{"formula": "HfO2(-111) (monoclinic, hydroxylated, terminal OH 2.3/nm², bridging OH 2.3/nm²)", "case": "reaction [C6H6N]* + HfCl4 → Cl* + [C6H6N]HfCl3 at a full inhibitor layer of aniline (bound by aniline + OH* → C6H6N* + H2O; 4.6 per nm²), less one molecule per cell,, A = 1.31 nm², P = 10 Pa", "xc": "transition-state theory on optB88-vdW//r2SCAN+rVV10", "remark": "not checked against measurements; from a constrained structure, not a true saddle; the top may be a constrained point on the way into the layer; with estimated vibrations", "log10 of the net turnover frequency in s⁻¹ at 150 °C, neglecting competing reactions": -0.9, "log10 of the net turnover frequency in s⁻¹ at 250 °C, neglecting competing reactions": -0.8, "log10 of the net turnover frequency in s⁻¹ at 350 °C, neglecting competing reactions": -0.9}